formula	space group	case	method	remark	result
amorphous La2O3	-	reaction La-O + H2O → La-OH + H-O of one molecule with one La-O bond, at one 2.39 Å bond picked for a low product, with the attacked La bonded to 6 O, and the leaving O to 3 La at angles of 105° and 106° to the bond, in the product	r2SCAN+rVV10	a learned potential made the glass; other bonds change too; the molecule falls apart with no barrier; the attacked bond doesn't fully break	q$_{Bader}$(attacked La) 2.12 e; leaving O Bader charge -1.41 e; Bader charge of the oxygen from the molecule -1.33 e; transferred-H Bader charge 0.63 e
Zr	P6$_3$/mmc	Sn impurity	PBEsol on r2SCAN geometries	the same calculation in r2SCAN missed its lab check on differences between solutes	equilibrium vacancy-mechanism diffusion activation energy Q, measured from its lowest-energy site 3.03 eV
gas-phase abstraction Ru(cymene)(chd) + OH → Ru(cyclo[C(CH(CH$_2$)(CH$_3$))CHCHC(CH$_3$)CHCH])(chd) + H$_2$O	-	chd: 1,3-cyclohexadiene, cymene: p-cymene	transition-state theory with Eckart tunneling on PW6B95-D3(BJ)//ωB97X-D3(BJ)	not checked against measurements	base-10 logarithm of the limiting high-pressure rate constant k$_∞$ in cm³ molecule⁻¹ s⁻¹ at 100 °C -11.9; base-10 logarithm of the limiting high-pressure rate constant k$_∞$ in cm³ molecule⁻¹ s⁻¹ at 200 °C -12.1; base-10 logarithm of the limiting high-pressure rate constant k$_∞$ in cm³ molecule⁻¹ s⁻¹ at 300 °C -12.3; base-10 logarithm of the limiting high-pressure rate constant k$_∞$ in cm³ molecule⁻¹ s⁻¹ at 400 °C -12.3
amorphous In-Zn oxide (In:Zn = 5:1)	-	O atom (bonded to 3 In at 2.09 to 2.19 Å) (the higher in coupling of 2 such), defect-free, quenched sample 7	HSE06 on r2SCAN geometries	such values missed their lab check; a learned potential made the glass	oxygen-17 quadrupolar coupling C_Q 3.86 MHz
ferroelectric orthorhombic HfO$_2$	-	complex of a substitutional Ti impurity at the Hf site and a substitutional F impurity at the O site, charge +2, spin 1/2, on the O site with 3 Hf at a mean 2.10 Å, about C1 symmetry, nucleus: Ti with 6 O at 1.88 to 2.10 Å and 1 F at 2.47 Å, part of the defect, 2.1 Å from the atom with the most spin	HSE06 hybrid DFT	transition-metal guests' couplings missed their lab check; much of the isotropic part may be the PAW potential's error; the electron may be partly the host's own; the orbital term is left out, and may be large	⁴⁷Ti principal hyperfine coupling constant (smallest in magnitude) 4.11 MHz; principal value of A(⁴⁷Ti) with the second-largest magnitude 4.47 MHz; ⁴⁷Ti hyperfine matrix eigenvalue with the largest absolute value 5.00 MHz; core contribution to A$_{iso}$(⁴⁷Ti) -2.12 MHz
CuCl adsorbed on Al/Cu-terminated θ-CuAl2(101)	-	-	detailed balance with unit sticking on r2SCAN+rVV10//rev-vdW-DF2	the same calculation in rev-vdW-DF2 missed its lab check on binding energies	log10(k$_{des}$/s⁻¹) at 200 °C -26.1; log10(k$_{des}$/s⁻¹) at 300 °C -18.8; log10(k$_{des}$/s⁻¹) at 400 °C -13.7
Mo$_2$C	Pbcn	Nb impurity, Δμ$_i$ ≤ 0 and vacancy E$_f$ ≥ 0 as the only bounds on the rich limits, no limits from other compounds	PBEsol on r2SCAN geometries	not checked against measurements	Q$_{int}$ (equilibrium, Mo-rich, from the most stable site) 7.22 eV; Q$_{int}$ (equilibrium, C-rich, from the most stable site) 7.52 eV
adsorbate-free Rh(111)	-	surface Rh atom (bonded to H and 9 Rh; level with the adsorbate-free surface's top heavy atom; one of 2 alike) beside the adsorbed product of the step NH2* → NH* + H* (earlier: NH2 is adsorbed alone), surface concentration Γ = 1.01 nm⁻²	r2SCAN ΔSCF on r2SCAN+rVV10 geometries	the product may have lower forms	binding energy of the Rh 3d5/2 photoemission line (zero at the Fermi level, calibrated using one measured line) 306.83 eV; Rh 3d5/2 relative binding energy (substrate line set to zero) -0.39 eV; initial-state component of the Rh 3d5/2 binding energy shift with respect to the substrate line -0.44 eV; relaxation contribution to the Rh 3d5/2 chemical shift with respect to the substrate peak 0.05 eV
amorphous multicomponent oxide with In, Ga and Zn cations in a mole ratio of 4:1:1	-	O atom (neighbours Ga at 1.85 Å (which has 4 O), Zn at 1.92 Å (5 O), In at 2.17 Å (6 O)), sample 6, generated by quenching, no defect introduced	LAK ΔSCF on r2SCAN geometries	not checked against measurements; a learned potential made the glass	oxygen 1s core-level binding energy minus its mean value in the film without defects 0.37 eV
reaction Si$_3$H$_8$* → SiH$_3$SiH$_2$* + SiH$_3$* on Si-terminated C54-TiSi$_2$(111) precovered with 15.4 F per nm²	-	slab cell with a surface area of 1.36 nm²	optB88-vdW//rev-vdW-DF2	the same calculation in rev-vdW-DF2 missed its lab check on clean surfaces' barriers; the layer has a lower arrangement that the search missed; the surface itself rearranges; counts from the reactant's rearranged layer; the top may be too high, as its layer is in a higher form than the reactant's; may include a further rebuilding of the surface; only an estimate, as no saddle converged	TS energy vs. gas-phase reactant 2.51 eV
conversion of adsorbed H$_2$O to adsorbed OH plus adsorbed hydrogen on Ru(0001) covered beforehand by 0.6 p-cymene per nm²	-	1.59 nm² cell, cymene: p-cymene	harmonic transition-state theory on optB88-vdW//rev-vdW-DF2	the same calculation in rev-vdW-DF2 missed its lab check on clean surfaces' barriers; any barrier to entering the layer is left out	log10 of the reactive sticking coefficient at 300 °C, neglecting site blocking by the layer -2.5
interstitial H in amorphous In-Ga-Mg oxide (In:Ga:Mg = 1:1:1)	-	Fermi level at the conduction band minimum, against ½H2	HSE06 hybrid DFT	a learned potential made the glass; not checked against measurements	formation energy spread (1σ) over sites at charge +1 0.27 eV; formation energy standard deviation across sites (charge -1, -1 state restricted to the hydride) 0.26 eV
the aqueous reaction Br2 + Se(GeH3)(GeH2OH) → SeBr(GeH3) + GeH2Br(OH)	-	undissociated molecules at 1 mol/L in pure water, no explicit solvent	ωB97M-V/C-PCM//B3LYP-D4	checked against only a few measurements	free energy of reaction ΔG$_r$ (T = 25 °C) -92.6 kJ mol⁻¹
4H-SiC	P6$_3$mc	complex of a substitutional Ti impurity at the Si site and a substitutional Sc impurity at the Si site, 4H polytype, charge 0, spin 1/2, on the quasi-cubic site of Si and the quasi-cubic site of Si, about C1 symmetry, nucleus: Si with 4 C at 1.86 to 1.88 Å, 1.86 Å from the atom with the most spin, mean of 2 alike	r2SCAN on HSE06 geometries	-	local spin population from Voronoi analysis 0.000 electrons
HfZrO4	Pc	Co on Hf's site, polar orthorhombic phase, Hf and Zr in alternate (001) planes, charge -3, spin 1, about C1 symmetry, nucleus: O with 1 Hf at 1.98 Å, 1 Zr at 2.04 Å and 1 Co at 2.09 Å, 2.09 Å from the atom with the most spin	HSE06 hybrid DFT	-	p-orbital spin population in the atom's PAW sphere 0.009 electrons
adsorbate-free Ir(111)	-	band of the rock of CH3 bonded to Si (the 3rd highest in wavenumber of 3 such; one mode per cell) at the reacting site after the step SiHMe3 → SiMe3* + H*, 1.0 nm² per periodic cell	rev-vdW-DF2	not checked against measurements; the product may have lower forms	I$_{IR}$ per cell (E ⊥ surface) 0.0 km/mol